DFT results

PET-OMat-S (machine-learned potential) run on 1T-ZrTe₂ in P3̄m1, vanadium substituting for zirconium, 1 in 9 (remark: doubtful: it includes the strain energy of another functional's geometry) finished: substitutional energy = 2.0 eV